We ran r2SCAN+rVV10 on ZnEt2 adsorbed on hydroxylated bixbyite Y2O3(111), with 3.1 bridging OH per nm² (coverage 0.52 × 10¹⁴ cm⁻², molecular state) and found that its shortest C_ads–Y_surf bond distance is 2.93 Å, its shortest Zn_ads–O_surf bond distance is 2.03 Å and its maximum change in Zn–C bond length upon adsorption is 0.079 Å.